Relaxed structures from a DFT study of interstitial O near the interface of amorphous Al2O3 on amorphous InGaZn4O7

They can include metastable forms and reference structures, such as a clean host or a free molecule. Learned potentials proposed many of the starting structures, and made any amorphous part.

A periodic cell (Al52Ga11In11O156Zn44, charge +2), relaxed in r2SCAN:
274
Lattice="11 0 0 0 11 0 0 0 25.5228" pbc="T T T"
O 2.206 0.307 0.049
Al 3.643 1.344 0.048
Zn 3.596 4.361 0.06
Zn 0.572 1.316 0.192
O 5.541 3.88 0.176
O 8.588 7.756 0.214
Zn 2.366 6.882 0.255
Al 10.704 4.579 0.35
Zn 10.561 7.897 0.421
Zn 5.116 8.647 0.388
Ga 6.674 0.504 0.513
In 7.578 5.829 0.65
O 7.029 9.732 0.612
O 3.228 8.803 0.785
Zn 8.634 2.33 1.408
O 3.011 5.587 1.454
O 6.04 7.206 1.463
O 3.972 1.884 1.709
O 10.432 1.562 1.841
O 6.899 1.366 2.129
O 7.771 4.011 2.061
O 10.855 4.481 2.148
O 0.843 7.617 2.112
In 7.755 8.464 2.155
In 5.726 3.197 2.265
Zn 4.477 6.519 2.38
Zn 1.352 5.732 2.548
O 8.734 6.634 2.648
Zn 2.349 8.87 2.58
Zn 10.652 10.905 2.787
Ga 3.047 0.954 3.015
O 1.655 10.677 3.021
O 9.521 9.362 3.067
Zn 0.331 2.796 3.165
O 4.884 4.876 3.332
Zn 10.458 7.645 3.507
O 3.788 7.903 3.623
In 8.932 4.818 3.652
O 6.958 9.585 3.725
Zn 6.319 0.62 3.847
O 2.154 2.41 3.818
O 4.386 10.985 3.83
O 5.521 2.492 4.366
O 1.921 5.476 4.45
Zn 5.233 8.97 4.415
In 3.408 3.862 4.62
O 10.194 3.394 4.719
Ga 8.652 9.996 4.708
O 10.283 0.169 4.832
Zn 5.749 5.758 4.84
O 0.954 8.413 4.846
Zn 1.097 10.375 5.012
O 9.92 6.379 5.141
Zn 2.623 7.295 5.078
O 7.561 5.001 5.3
O 7.666 0.452 5.407
O 6.367 7.383 5.612
Zn 4.233 0.524 5.693
In 0.363 4.839 5.771
Zn 9.42 1.558 5.948
Ga 8.133 6.839 5.969
O 4.629 4.647 6.068
O 8.89 8.709 6.065
O 2.387 0.183 6.203
In 6.436 3.216 6.151
O 5.004 9.742 6.194
In 10.834 7.997 6.566
O 1.79 3.559 6.667
O 3.245 7.691 6.867
Zn 6.559 10.818 6.895
O 5.334 1.458 7.025
Zn 1.488 1.632 6.998
O 8.198 2.487 7.165
Zn 5.306 8.14 7.229
Zn 2.794 9.579 7.438
O 0.533 6.177 7.461
O 10.681 1.446 7.611
O 8.562 6.786 7.846
O 0.831 9.316 7.755
Zn 4.585 5.067 7.937
O 6.178 3.993 8.185
Zn 2.278 6.784 8.264
O 6.643 9.612 8.404
Ga 1.93 3.782 8.53
O 5.518 6.731 8.524
Zn 4.212 1.167 8.596
Zn 9.714 2.867 8.571
Zn 0.07 10.829 8.659
Zn 6.979 2.327 8.793
Zn 7.188 5.532 8.808
O 2.513 2.064 8.892
In 8.361 8.615 8.866
O 3.837 10.275 8.942
Zn 10.203 5.732 8.965
O 3.065 5.072 9.129
O 8.731 4.482 9.344
O 0.323 3.966 9.393
O 9.482 10.15 9.663
O 5.69 1.352 9.919
O 2.651 7.604 9.957
O 8.553 2.064 10.059
Zn 5.727 10.196 10.128
O 10.585 7.078 10.298
Zn 4.894 7.182 10.275
O 1.152 10.939 10.3
O 7.102 6.397 10.659
O 7.737 7.648 10.721
In 2.861 9.629 10.727
Ga 8.574 0.398 10.819
In 2.132 1.67 11.006
Ga 8.393 3.684 11.133
Ga 1.234 7.214 11.078
O 6.566 3.856 11.347
Zn 3.427 4.969 11.337
O 4.793 8.836 11.262
Ga 5.417 2.402 11.405
Zn 0.382 4.395 11.367
Zn 10.783 9.953 11.44
O 7.169 10.451 11.409
O 3.705 3.096 11.485
O 9.597 4.945 11.84
O 3.501 0.31 11.851
Zn 9.262 6.994 11.862
O 4.825 6.122 11.979
O 1.256 8.794 12.012
O 9.828 0.468 12.134
O 1.714 5.708 12.077
O 0.746 2.685 12.167
Zn 6.496 5.369 12.686
O 9.527 8.755 12.679
O 8.472 2.644 12.869
Zn 4.79 7.851 13.013
Zn 7.779 9.58 13.022
Ga 10.21 2.001 13.143
O 5.649 1.621 13.157
Al 4.144 0.52 13.456
O 8.057 6.277 13.586
Zn 0.133 8.606 13.73
Zn 9.639 5.222 13.828
O 3.029 7.523 13.874
Al 2.017 6.056 14.039
Ga 7.135 2.452 14.118
Zn 4.361 3.25 14.104
O 6.402 8.334 14.093
Zn 1.612 2.677 14.159
O 2.765 4.413 14.217
O 0.22 6.674 14.184
O 3.228 1.653 14.339
O 6.22 4.116 14.303
O 4.281 9.96 14.347
O 0.26 1.212 14.38
O 10.533 3.691 14.4
O 7.266 10.646 14.602
O 1.324 9.64 14.86
Al 7.62 7.32 14.981
Al 2.924 8.894 14.97
Al 5.85 9.776 15.266
Al 0.413 -0.001 15.563
O 7.837 1.908 15.751
O 9.122 7.798 15.837
O 1.789 5.983 15.944
O 9.759 10.412 15.946
Al 8.183 0.2 15.971
Al 5.926 4.79 16.049
O 4.356 5.701 16.011
Al 0.153 6.726 16.023
Al 10.783 3.766 16.125
Al 2.963 4.457 16.139
O 4.637 3.26 16.156
O 6.824 6.391 16.216
O 1.519 3.251 16.253
O 5.366 0.161 16.552
O 10.114 5.402 16.57
O 3.235 8.373 16.612
O 6.452 8.911 16.7
O 7.423 4.161 16.979
Al 9.766 8.966 16.979
O 0.912 0.556 17.077
Al 4.87 1.786 17.105
O 0.368 8.191 17.06
O 9.877 2.853 17.258
Al 3.568 6.51 17.432
Al 1.651 2.01 17.544
Al 7.981 2.527 17.536
Al 8.587 5.353 17.559
O 7.78 0.052 17.719
Al 6.462 7.464 17.803
Al 1.948 8.635 17.842
O 3.316 1.535 17.934
O 3.079 4.74 17.924
Al 6.129 10.258 17.984
O 6.191 2.339 18.205
O 5.072 6.543 18.445
O 7.825 6.604 18.56
O 2.455 7.186 18.641
O 9.498 9.435 18.672
O 2.241 10.042 18.821
O 1.125 2.95 18.934
O 8.8 1.917 19.122
Al 10.223 3.072 19.121
O 9.21 4.581 19.107
O 6.002 8.822 19.073
Al 3.362 0.341 19.248
O 5.123 0.137 19.325
Al 8.971 0.154 19.252
Al 2.538 4.192 19.497
Al 5.776 3.099 19.726
O 3.971 3.113 20.104
O 6.491 4.693 20.065
O 1.16 5.296 20.079
Al 5.225 5.929 20.099
O 0.751 8.413 20.137
Al 10.021 8.508 20.071
Al 8.214 5.623 20.164
O 10.7 0.257 20.266
Al 2.042 6.961 20.345
Al 1.206 10.146 20.419
O 9.356 6.998 20.48
O 3.598 5.581 20.647
Al 5.064 8.648 20.574
O 7.779 10.802 20.563
O 2.477 0.418 20.787
Al 6.13 0.346 20.868
O 10.559 3.03 20.958
O 3.329 8.344 20.98
O 5.933 2.071 21.155
O 5.88 7.164 21.203
Al 0.594 4.365 21.434
Al 10.767 1.427 21.681
O 9.546 9.189 21.66
O 5.322 9.986 21.67
Al 4.287 2.633 21.851
O 8.395 5.547 22.039
O 2.209 3.769 22.066
O 1.851 6.641 22.151
Al 9.046 7.298 22.204
Al 8.424 10.484 22.239
O 0.981 10.062 22.36
O 9.258 1.125 22.534
Al 3.31 5.341 22.521
Al 2.379 0.316 22.579
Al 2.988 8.085 22.75
O 3.987 1.149 22.78
O 4.737 4.087 22.822
O 6.859 0.324 23.01
O 1.093 1.607 22.951
O 10.815 4.812 22.982
O 7.656 7.931 23.035
Al 5.992 7.228 23.097
O 4.225 6.845 23.177
Al 8.981 4.576 23.347
O 10.447 7.496 23.301
O 7.576 3.381 23.41
Al 10.637 9.317 23.379
Al 5.096 10.572 23.395
O 3.28 9.854 23.508
Al 7.923 1.661 23.556
Al 0.824 6.357 23.658
Al 1.663 3.257 23.783
O 8.985 9.949 23.913
Al 6.062 4.216 24.003
O 2.316 5.104 24.117
O 5.784 8.876 24.115
O 6.539 5.884 24.23
O 1.943 7.88 24.223
Al 7.729 8.889 24.576
O 3.038 2.725 24.764
Al 2.142 9.568 25.027
O 5.074 0.41 25.103
O 0.416 3.153 25.123
O 9.095 4.74 25.135
O 0.317 9.557 25.1
O 8.045 1.48 25.286
O 0.382 6.141 25.443

A periodic cell (Al52Ga11In11O156Zn44), relaxed in r2SCAN:
274
Lattice="11 0 0 0 11 0 0 0 25.5228" pbc="T T T"
O 2.184 0.314 0.007
Al 3.628 1.346 0.05
Zn 3.572 4.386 0.05
Zn 0.561 1.324 0.209
O 5.526 3.887 0.177
O 8.568 7.741 0.184
Al 10.691 4.572 0.357
Zn 2.261 6.954 0.374
Zn 10.527 7.893 0.435
Zn 5.098 8.63 0.387
Ga 6.656 0.495 0.52
O 7.017 9.724 0.59
In 7.567 5.805 0.665
O 3.217 8.834 0.797
Zn 8.617 2.31 1.434
O 2.997 5.591 1.448
O 6.022 7.187 1.441
O 3.953 1.876 1.706
O 10.424 1.557 1.841
O 6.875 1.363 2.127
O 7.762 3.992 2.076
O 10.859 4.468 2.148
O 0.878 7.596 2.097
In 7.755 8.441 2.13
In 5.7 3.196 2.281
Zn 4.465 6.514 2.391
Zn 1.361 5.694 2.591
O 8.729 6.602 2.593
Zn 2.367 8.891 2.628
Zn 10.689 10.893 2.794
Ga 3.046 0.956 3.046
O 9.539 9.348 2.988
O 1.661 10.677 3.039
Zn 0.333 2.779 3.177
O 4.867 4.877 3.335
Zn 10.482 7.656 3.52
O 3.794 7.901 3.629
In 8.938 4.817 3.665
O 6.956 9.563 3.665
O 2.158 2.425 3.816
O 4.389 10.976 3.816
Zn 6.297 0.617 3.854
O 5.488 2.516 4.372
Zn 5.276 8.929 4.445
O 1.942 5.461 4.463
Ga 8.641 9.996 4.633
O 10.201 3.374 4.719
In 3.426 3.837 4.685
O 10.278 0.155 4.799
Zn 5.748 5.741 4.842
O 0.934 8.38 4.845
O 9.943 6.324 5.095
Zn 2.618 7.292 5.089
Zn 1.047 10.336 5.121
O 7.663 0.441 5.338
O 7.568 5.006 5.303
O 6.354 7.375 5.585
Zn 4.255 0.482 5.699
In 0.378 4.817 5.779
Zn 9.427 1.559 5.921
O 8.903 8.659 5.898
Ga 8.121 6.856 5.957
O 4.65 4.666 6.104
O 2.407 0.196 6.19
In 6.44 3.215 6.184
O 5.078 9.75 6.191
In 10.782 7.951 6.587
O 1.851 3.569 6.658
O 3.258 7.713 6.853
Zn 6.627 10.85 6.899
O 5.345 1.464 7
Zn 1.541 1.637 7.037
O 8.182 2.428 7.147
Zn 5.338 8.171 7.255
Zn 2.775 9.578 7.449
O 0.563 6.16 7.454
O 10.718 1.466 7.583
O 0.768 9.429 7.579
O 8.658 6.863 7.812
Zn 4.709 5.146 7.978
O 6.246 4.016 8.206
Zn 2.329 6.787 8.248
O 6.738 9.712 8.434
Zn 9.738 2.83 8.545
Ga 2.029 3.823 8.523
Zn 4.25 1.151 8.571
O 5.644 6.787 8.556
Zn 0.049 10.845 8.661
Zn 7.02 2.34 8.815
Zn 7.32 5.539 8.834
O 2.58 2.094 8.875
O 3.841 10.276 8.922
Zn 10.283 5.694 9
In 8.354 8.589 9.017
O 3.152 5.126 9.122
O 8.86 4.412 9.313
O 0.466 3.994 9.438
O 9.511 10.156 9.716
O 5.689 1.386 9.915
O 2.444 7.703 9.889
O 8.592 2.027 10.072
Zn 5.72 10.243 10.133
O 10.474 7.135 10.276
Zn 5.271 7.333 10.335
O 1.165 10.98 10.268
O 7.553 6.354 10.707
O 7.311 7.839 10.703
In 2.83 9.642 10.709
Ga 8.573 0.388 10.874
In 2.157 1.707 10.977
Ga 8.47 3.658 11.112
Ga 1.131 7.255 11.07
Zn 3.485 5.087 11.242
O 6.638 3.843 11.332
O 4.719 8.904 11.299
Ga 5.427 2.443 11.392
Zn 0.477 4.378 11.395
Zn 10.782 9.962 11.423
O 3.727 3.178 11.5
O 7.133 10.503 11.45
O 3.493 0.347 11.837
Zn 9.146 6.931 11.815
O 9.681 4.879 11.856
O 4.92 6.167 11.921
O 1.215 8.81 12.045
O 1.735 5.767 12.064
O 9.83 0.436 12.195
O 0.774 2.655 12.197
Zn 6.547 5.371 12.631
O 9.448 8.667 12.667
O 8.489 2.633 12.886
Zn 4.757 7.844 12.998
Zn 7.73 9.527 12.996
O 5.647 1.64 13.144
Ga 10.219 1.986 13.157
Al 4.143 0.538 13.437
O 8.06 6.235 13.624
Zn 0.055 8.594 13.716
Zn 9.677 5.236 13.816
O 3.027 7.531 13.888
Zn 4.347 3.278 14.043
Al 2.025 6.07 14.033
Ga 7.131 2.462 14.104
O 6.364 8.298 14.113
Zn 1.616 2.674 14.164
O 2.753 4.429 14.232
O 0.239 6.668 14.226
O 3.238 1.665 14.341
O 6.213 4.119 14.29
O 4.256 9.978 14.34
O 0.243 1.238 14.435
O 10.552 3.706 14.411
O 7.244 10.603 14.61
O 1.275 9.624 14.856
Al 7.61 7.303 14.977
Al 2.892 8.915 14.954
Al 5.817 9.751 15.256
Al 0.399 10.995 15.577
O 7.811 1.889 15.751
O 9.081 7.818 15.855
Al 8.155 0.182 15.963
Al 5.922 4.781 16.028
O 4.373 5.707 16.014
O 1.835 6.005 15.99
O 9.743 10.421 15.968
O 4.628 3.259 16.143
Al 10.781 3.767 16.128
Al 2.991 4.44 16.144
Al 0.194 6.711 16.055
O 1.519 3.257 16.268
O 6.87 6.367 16.252
O 5.344 0.158 16.554
O 10.116 5.411 16.591
O 3.215 8.409 16.603
O 6.376 8.892 16.71
O 7.41 4.143 16.971
Al 9.755 8.966 16.98
O 0.929 0.528 17.087
Al 4.854 1.787 17.086
O 0.355 8.189 17.079
O 9.87 2.845 17.25
Al 3.533 6.497 17.412
Al 1.636 1.999 17.537
Al 7.972 2.522 17.52
Al 8.539 5.381 17.524
O 7.756 0.019 17.719
Al 6.439 7.46 17.811
Al 1.946 8.65 17.836
O 3.308 1.54 17.939
O 3.092 4.726 17.934
Al 6.097 10.247 17.976
O 6.177 2.325 18.202
O 5.04 6.563 18.451
O 7.796 6.603 18.588
O 2.439 7.194 18.637
O 9.492 9.427 18.68
O 1.108 2.938 18.935
O 2.24 10.031 18.85
O 8.789 1.902 19.107
Al 10.203 3.071 19.104
O 9.181 4.574 19.084
O 6.01 8.826 19.093
Al 8.95 0.14 19.241
O 5.101 0.128 19.329
Al 3.344 0.347 19.251
Al 2.521 4.182 19.485
Al 5.754 3.088 19.715
O 3.953 3.099 20.11
O 6.466 4.681 20.06
O 1.148 5.293 20.077
Al 5.206 5.923 20.088
Al 10.017 8.497 20.073
Al 8.203 5.615 20.153
O 0.744 8.408 20.16
O 10.689 0.251 20.273
Al 2.037 6.958 20.342
Al 1.198 10.142 20.426
O 9.365 6.98 20.482
O 3.583 5.574 20.648
Al 5.056 8.639 20.577
O 7.77 10.803 20.566
O 2.463 0.423 20.798
Al 6.115 0.336 20.855
O 10.535 3.03 20.95
O 3.326 8.334 20.991
O 5.92 2.059 21.15
O 5.867 7.151 21.201
Al 0.577 4.36 21.428
Al 10.752 1.429 21.674
O 9.532 9.18 21.657
O 5.316 9.981 21.672
Al 4.276 2.622 21.849
O 8.378 5.538 22.034
O 2.191 3.759 22.056
O 1.843 6.638 22.153
Al 9.04 7.287 22.201
Al 8.416 10.479 22.238
O 0.968 10.06 22.372
O 9.247 1.123 22.537
Al 3.294 5.329 22.516
Al 2.363 0.314 22.588
O 3.975 1.142 22.784
O 4.724 4.074 22.822
Al 2.985 8.065 22.761
O 1.076 1.609 22.945
O 6.852 0.313 23.021
O 10.797 4.806 22.975
O 7.644 7.928 23.019
Al 5.984 7.211 23.09
O 4.22 6.821 23.176
Al 8.965 4.571 23.348
O 10.445 7.486 23.295
O 7.561 3.369 23.41
Al 10.628 9.305 23.382
Al 5.084 10.563 23.396
O 3.271 9.843 23.505
Al 7.913 1.652 23.567
Al 0.829 6.349 23.669
Al 1.651 3.257 23.779
O 8.977 9.939 23.909
Al 6.047 4.208 24.006
O 2.288 5.086 24.102
O 5.766 8.86 24.107
O 6.544 5.871 24.218
O 1.949 7.861 24.242
Al 7.71 8.882 24.564
O 3.031 2.731 24.762
Al 2.132 9.565 25.024
O 5.057 0.407 25.1
O 0.405 3.152 25.118
O 9.082 4.723 25.135
O 0.306 9.535 25.102
O 8.034 1.471 25.294
O 0.352 6.138 25.44

A periodic cell (Al52Ga11In11O156Zn44, charge +1, net moment 1 μB), relaxed in HSE06:
274
Lattice="11 0 0 0 11 0 0 0 25.5228" pbc="T T T"
Al 3.647 1.349 0.011
Zn 3.595 4.384 0.032
Zn 0.574 1.335 0.16
O 5.535 3.872 0.155
O 8.586 7.768 0.184
Al 10.718 4.586 0.315
Zn 2.296 6.952 0.314
Zn 10.548 7.904 0.384
Zn 5.115 8.649 0.361
Ga 6.675 0.506 0.487
In 7.599 5.836 0.644
O 7.033 9.738 0.575
O 3.227 8.838 0.762
Zn 8.631 2.322 1.395
O 3.009 5.608 1.417
O 6.035 7.207 1.422
O 3.975 1.866 1.674
O 10.438 1.561 1.806
O 7.771 4.004 2.035
O 6.894 1.359 2.098
O 10.88 4.481 2.095
O 0.868 7.609 2.08
In 7.747 8.455 2.11
In 5.732 3.191 2.238
Zn 4.477 6.523 2.355
Zn 1.364 5.71 2.534
O 8.699 6.604 2.572
Zn 2.364 8.896 2.567
Zn 10.643 10.904 2.757
Ga 3.055 0.966 2.999
O 9.513 9.348 3
O 1.655 10.694 2.997
Zn 0.325 2.808 3.136
O 4.866 4.864 3.278
Zn 10.463 7.656 3.47
In 8.912 4.822 3.627
O 3.784 7.905 3.596
O 6.951 9.554 3.661
O 4.371 0.003 3.829
Zn 6.293 0.63 3.832
O 2.166 2.433 3.771
O 5.559 2.518 4.317
O 1.91 5.47 4.435
Zn 5.266 8.926 4.42
In 3.402 3.872 4.58
Ga 8.621 9.979 4.641
O 10.188 3.434 4.654
O 10.248 0.152 4.779
Zn 5.759 5.694 4.801
O 0.917 8.416 4.817
Zn 2.593 7.307 5.036
Zn 1.06 10.376 4.984
O 9.902 6.378 5.063
O 7.569 4.994 5.281
O 7.636 0.403 5.365
O 6.333 7.344 5.558
Zn 4.176 0.422 5.712
In 0.337 4.84 5.738
Ga 8.108 6.842 5.91
Zn 9.365 1.483 5.962
O 4.622 4.616 6.019
O 8.868 8.685 5.978
In 6.403 3.173 6.141
O 2.323 0.152 6.209
O 5.021 9.693 6.188
In 10.787 7.987 6.52
O 1.703 3.539 6.648
O 3.164 7.701 6.828
Zn 6.533 10.805 6.875
O 5.284 1.433 6.987
Zn 1.46 1.63 7.004
O 8.142 2.436 7.147
Zn 5.206 8.05 7.185
O 0.425 6.172 7.421
Zn 2.717 9.558 7.461
O 10.648 1.401 7.597
O 8.517 6.819 7.791
O 0.753 9.264 7.753
Zn 4.587 5.062 7.906
O 6.15 3.968 8.148
Zn 2.19 6.779 8.21
Zn 9.688 2.83 8.539
Ga 1.908 3.79 8.51
O 6.687 9.737 8.459
Zn 4.201 1.148 8.589
O 5.493 6.748 8.572
Zn 7.178 5.532 8.662
Zn 0.046 10.803 8.652
Zn 6.938 2.307 8.773
In 8.283 8.597 8.827
O 2.505 2.075 8.873
O 3.004 5.133 8.915
O 3.782 10.268 8.934
Zn 10.228 5.706 9.015
O 8.729 4.472 9.279
O 0.331 3.95 9.424
O 9.447 10.084 9.642
O 5.661 1.36 9.93
O 2.589 7.596 9.93
O 8.528 2.035 10.075
Zn 5.67 10.151 10.148
Zn 4.604 7.083 10.265
O 1.124 10.949 10.286
O 10.588 6.992 10.413
Ga 8.498 0.33 10.746
O 7.241 6.36 10.661
O 7.8 7.537 10.726
In 2.82 9.637 10.718
In 2.128 1.665 10.969
Ga 8.383 3.713 10.995
Ga 1.256 7.18 11.124
O 4.714 8.784 11.248
Zn 10.716 9.842 11.329
Ga 5.394 2.383 11.425
O 6.612 3.782 11.446
Zn 0.382 4.375 11.401
O 7.122 10.424 11.426
O 3.693 3.079 11.473
O 3.482 0.308 11.847
O 9.561 4.859 11.842
O 4.874 6.109 12.027
O 1.256 8.802 11.981
O 9.736 0.36 12.084
O 0.707 2.618 12.148
Zn 3.452 4.846 12.115
Zn 9.374 6.91 12.098
O 1.664 5.701 12.172
O 9.519 8.737 12.714
Zn 6.479 5.305 12.759
Ga 10.217 1.812 13.026
Zn 4.799 7.862 13.014
Zn 7.807 9.61 13.038
O 8.591 2.733 13.116
O 5.63 1.607 13.202
Al 4.09 0.519 13.459
O 8.063 6.172 13.654
Zn 0.183 8.754 13.716
Zn 9.292 4.688 13.809
O 3.033 7.529 13.912
Al 1.926 6.105 14.106
O 6.453 8.348 14.101
Ga 7.132 2.363 14.187
Zn 1.533 2.748 14.187
O 2.868 4.482 14.162
O 0.273 6.897 14.211
O 3.145 1.659 14.304
Zn 4.384 3.144 14.269
O 0.147 1.295 14.447
O 6.242 4.056 14.377
O 4.298 9.978 14.365
O 10.865 4.011 14.485
O 7.286 10.692 14.632
O 1.383 9.771 14.858
Al 7.649 7.306 14.992
Al 2.927 8.915 14.98
Al 5.872 9.79 15.263
Al 0.424 0.073 15.603
O 7.854 1.902 15.846
O 9.112 7.847 15.868
Al 8.188 0.196 16.035
O 4.365 5.72 16.045
O 1.696 5.896 15.95
Al 0.096 6.819 15.979
O 9.779 10.448 15.984
Al 5.943 4.812 16.084
O 4.667 3.266 16.243
Al 10.97 4.003 16.212
Al 3.005 4.493 16.185
O 6.822 6.419 16.235
O 1.639 3.261 16.286
O 5.402 0.193 16.573
O 3.226 8.367 16.615
O 10.131 5.542 16.689
O 6.392 8.912 16.711
O 7.454 4.211 16.992
O 0.391 8.251 17.042
Al 9.785 9.002 16.997
O 0.929 0.604 17.113
Al 4.932 1.794 17.192
O 9.964 3.038 17.242
Al 8.066 2.615 17.532
Al 3.604 6.527 17.48
Al 1.703 2.03 17.566
Al 8.621 5.376 17.614
Al 6.479 7.473 17.811
Al 1.958 8.648 17.841
O 7.795 10.953 17.758
O 3.357 1.536 17.973
O 3.111 4.783 17.963
Al 6.132 10.245 17.99
O 6.269 2.366 18.255
O 5.096 6.567 18.478
O 7.826 6.614 18.598
O 2.466 7.212 18.653
O 9.548 9.428 18.698
O 2.258 10.038 18.838
O 1.173 2.979 18.948
O 8.913 1.884 19.012
Al 10.279 3.099 19.098
O 6.028 8.828 19.095
Al 9.001 0.134 19.241
O 9.185 4.564 19.16
O 5.142 0.147 19.324
Al 3.378 0.327 19.261
Al 2.567 4.218 19.517
Al 5.803 3.12 19.756
O 4.005 3.135 20.118
O 6.499 4.711 20.1
O 1.174 5.315 20.084
Al 5.237 5.942 20.12
Al 10.051 8.502 20.091
Al 8.21 5.639 20.192
O 0.775 8.416 20.167
O 10.721 0.251 20.28
Al 2.059 6.974 20.351
Al 1.222 10.151 20.426
O 9.379 6.997 20.497
Al 5.087 8.651 20.583
O 7.812 10.84 20.565
O 3.61 5.592 20.655
O 2.495 0.416 20.794
Al 6.155 0.356 20.859
O 10.578 3.029 20.94
O 3.359 8.343 20.988
O 5.95 2.074 21.169
O 5.896 7.173 21.218
Al 0.604 4.368 21.421
Al 10.786 1.432 21.67
O 9.555 9.194 21.663
O 5.341 10.004 21.658
Al 4.299 2.638 21.854
O 2.22 3.774 22.043
O 8.392 5.568 22.053
O 1.873 6.65 22.147
Al 9.058 7.307 22.213
Al 8.45 10.504 22.234
O 0.99 10.079 22.369
O 9.278 1.143 22.534
Al 3.316 5.344 22.517
Al 2.388 0.324 22.581
Al 3.015 8.078 22.75
O 3.994 1.157 22.779
O 4.745 4.09 22.824
O 1.107 1.621 22.931
O 6.88 0.327 23
O 10.816 4.823 22.957
O 7.666 7.938 23.031
Al 6.007 7.227 23.1
O 4.243 6.834 23.179
Al 8.99 4.587 23.342
O 10.467 7.504 23.292
O 7.588 3.39 23.4
Al 10.651 9.322 23.369
Al 5.106 10.575 23.379
Al 7.932 1.671 23.542
O 3.297 9.854 23.486
Al 0.847 6.361 23.643
Al 1.673 3.269 23.759
O 9 9.958 23.902
Al 6.073 4.221 24.001
O 2.308 5.099 24.089
O 5.787 8.879 24.089
O 6.555 5.883 24.231
O 1.961 7.885 24.21
Al 7.733 8.905 24.556
O 3.034 2.739 24.752
Al 2.147 9.579 24.992
O 5.079 0.413 25.077
O 0.413 3.163 25.079
O 9.104 4.75 25.119
O 0.327 9.554 25.084
O 8.042 1.485 25.265
O 0.38 6.152 25.412
O 2.204 0.323 25.502
